Calculated properties

With DFT (LDA), we obtain for an anatase-type TiO$_{2}$–SnO$_{2}$ superlattice with (001) stacking (repeating sequence of 5 then 1 cation planes, unstressed cell) (remark: not checked against measurements) an energy relative to 0.833 anatase TiO2 + 0.167 rutile SnO2 of 89.7 meV per formula unit.